PBEsol on HSE06 geometries run on Al₂O₃/SiO₂ gate stack on Si(001), Si dangling bond (backed by two Si and one O) (charge +1; 1.0 Å into the Si from the Si/SiO2 interface at the channel's upper face; nearest its centre are Si at 0.0 Å, O at 1.6 Å and Si at 2.3 Å) in a stack (remark: atoms' shifts narrowly missed their lab check; one small model of the interface) finished: defect-induced chemical shift of the silicon 2p binding energy (initial state, one atom, higher-valued of 2 environments at 4.0 Å from the defect centre) = 0.43 eV, O 1s ΔBE due to the defect (initial state, single atom, r = 4.1 Å from the defect centre) = 0.40 eV